First-principles data

| compound | symmetry | functional | remark | n type limit below conduction band [eV] |
|---|---|---|---|---|
| SrZr(PO₄)₂ | P1̄, No. 2 | r2SCAN with HSE06 band edges | - | 1.26 |
| Cs₂Ni₃S₄ | P6₃/mmc, No. 194 | r2SCAN+rVV10 with HSE06 band edges | - | -0.36 |
| BaGe4O9 | P321 | r2SCAN with HSE06 band edges | The perfect crystal gains by a distortion that a defect or a carrier set off in another calculation, so it is probably unstable at 0 K, and these numbers are for the undistorted form | 0.30 |
| InAsSe₃ | C2/m, No. 12 | r2SCAN+rVV10 with HSE06 band edges | - | 0.03 |
| TeO₂ (tellurium(IV) oxide) | Fdd2, No. 43 | r2SCAN with HSE06 band edges | - | 1.50 |
| K₂Zn(H₂P₂O₇)₂·2H₂O | P1̄, No. 2 | r2SCAN with HSE06 band edges | only lower bounds | 3.05 |
| LaSb₅O₁₂ | R3̄m, No. 166 | r2SCAN with HSE06 band edges | - | 0.71 |
| Al2Si2O7 | C2/m | r2SCAN with HSE06 band edges | only lower bounds; The perfect crystal gains by a distortion that a defect or a carrier set off in another calculation, so it is probably unstable at 0 K, and these numbers are for the undistorted form | 2.09 |
| Hg₆Si₂O₇ | C2/m, No. 12 | r2SCAN with HSE06 band edges | only lower bounds | 0.20 |
| calcite-type indium orthoborate | - | r2SCAN with HSE06 band edges | - | -0.68 |
| In₃AsSe₃ | Cm, No. 8 | r2SCAN+rVV10 with HSE06 band edges | - | -0.28 |
| Ga₇BN₈ | Cm, No. 8 | r2SCAN with HSE06 band edges | - | 0.53 |
| C₆H₄N₄O₃Zn | P2₁/c, No. 14 | r2SCAN+rVV10 with HSE06 band edges | - | 1.97 |
| Ge₂SiS₄ | P2₁/c, No. 14 | r2SCAN+rVV10 with HSE06 band edges | - | 1.37 |
| YSc₃Se₆ | P2₁/m, No. 11 | r2SCAN with HSE06 band edges | - | -0.61 |
| BaBiBS₄ | C2/m, No. 12 | r2SCAN with HSE06 band edges | - | 0.82 |
| BaAg₂S₂ | P3̄m1, No. 164 | r2SCAN with HSE06 band edges | - | 0.61 |
| KInBr3 | P-3 | r2SCAN+rVV10 with HSE06 band edges | - | 0.66 |
| Nb2O2(SO4)3 | Pna21 | r2SCAN with HSE06 band edges | only lower bounds | 0.37 |
| AgCuS (copper silver sulfide) | Cmcm, No. 63 | r2SCAN with HSE06 band edges | only lower bounds | 0.58 |
| SrPTe₃ | P2₁/c, No. 14 | r2SCAN+rVV10 with HSE06 band edges | - | 0.30 |
| KBOF₂ | P2₁/c, No. 14 | r2SCAN with HSE06 band edges | only lower bounds | 2.07 |
| K2NiF4-type Ba₂ZrS₄ | - | r2SCAN+rVV10 with HSE06 band edges | - | -1.50 |
| LaBiO₄ | C2/c, No. 15 | r2SCAN with HSE06 band edges | - | -0.17 |